[r2SCAN meta-GGA] Al8 Fe9 Y2 [#166]: density = 5.39 g/cm³, energy above competing phases = 10 meV/atom, cohesive energy = 4.48 eV/atom, states at Fermi level = 0.38 per eV per atom
[r2SCAN+rVV10] Na4Mg2Sn6B9N9Se16 [P-6m2]: density = 4.28 g/cm³, energy above competing phases = 40 meV/atom, cohesive energy = 4.75 eV/atom
[r2SCAN meta-GGA] Ce4 Ir3 [#220]: density = 11.26 g/cm³, energy above competing phases = 3 meV/atom, cohesive energy = 6.09 eV/atom, states at Fermi level = 1.39 per eV per atom
[r2SCAN+rVV10] Ag2 Ba1 S1 Se3 Si1 [#8]: density = 5.41 g/cm³, energy above competing phases = 11 meV/atom, cohesive energy = 4.02 eV/atom
[r2SCAN meta-GGA] Ge16 Mo7 Ta1 [#139]: density = 9.19 g/cm³, energy above competing phases = 57 meV/atom, cohesive energy = 4.66 eV/atom, states at Fermi level = 0.25 per eV per atom
[r2SCAN meta-GGA] Pb2 Te3 Tl2 [#166]: density = 8.04 g/cm³, energy above competing phases = 9 meV/atom, cohesive energy = 2.81 eV/atom
[r2SCAN+rVV10] Ba2ZnTeO6 [Fm-3m]: density = 7.00 g/cm³, energy above competing phases = -59 meV/atom, cohesive energy = 4.87 eV/atom
[r2SCAN+rVV10] CaScInTeSe6 [C2]: density = 4.86 g/cm³, energy above competing phases = 49 meV/atom, cohesive energy = 3.86 eV/atom